DFT results

HSE06 + spin-orbit coupling predicts that n-type conduction in Ag2BeS4Si (space group I-4) has a thermoelectric power at 900 K and a carrier density of 1e+18 cm⁻³ of -516 μV/K, a thermoelectric power at 900 K and a carrier density of 1e+19 cm⁻³ of -323 μV/K and a thermoelectric power at 900 K and a carrier density of 1e+20 cm⁻³ of -166 μV/K.
r2SCAN + spin-orbit coupling gives holes in ZnSnO3 (space group R-3c) a thermoelectric power at 900 K and a carrier density of 1e+18 cm⁻³ of 842 μV/K, a thermoelectric power at 900 K and a carrier density of 1e+19 cm⁻³ of 644 μV/K, a thermoelectric power at 900 K and a carrier density of 1e+20 cm⁻³ of 446 μV/K and a thermoelectric power at 900 K and a carrier density of 1e+21 cm⁻³ of 251 μV/K.
HSE06 + spin-orbit coupling gives electrons in ZnMoO4 (space group P-1) a thermoelectric power at 900 K and a carrier density of 1e+18 cm⁻³ of -759 μV/K, a thermoelectric power at 900 K and a carrier density of 1e+19 cm⁻³ of -561 μV/K, a thermoelectric power at 900 K and a carrier density of 1e+20 cm⁻³ of -362 μV/K and a thermoelectric power at 900 K and a carrier density of 1e+21 cm⁻³ of -163 μV/K.
HSE06 + spin-orbit coupling gives electrons in Ca2GeS3 (space group Immm) a thermoelectric power at 900 K and a carrier density of 1e+18 cm⁻³ of -648 μV/K, a thermoelectric power at 900 K and a carrier density of 1e+19 cm⁻³ of -450 μV/K, a thermoelectric power at 900 K and a carrier density of 1e+20 cm⁻³ of -256 μV/K and a thermoelectric power at 900 K and a carrier density of 1e+21 cm⁻³ of -91 μV/K.